[DFT-HSE06] Ba3O16P4Sc2 (P21/c, #14): calculated bandgap energy = 6.81 eV
[DFT-HSE06] GeLa8S3Se4 (R-3m, #166): calculated bandgap energy = 0.00 eV
[DFT-HSE06] C18H10CrO5 (P-1, #2): calculated bandgap energy = 2.85 eV
[DFT-HSE06] Li3PrPm2Te6 (C2/m) (remark: 4f levels left out): calculated bandgap energy = 1.32 eV
[DFT-HSE06] CALYO (CaYAlO4) (I4mm, #107): calculated bandgap energy = 5.14 eV
[r2SCAN+U+rVV10] RbCoMnCl6 (P1): calculated bandgap energy = 0.76 eV
[DFT-HSE06] C40H24CuN6O6 (P-1, #2): calculated bandgap energy = 3.00 eV
[DFT-HSE06] C30H24CoN4O8 (P-1, #2): calculated bandgap energy = 3.30 eV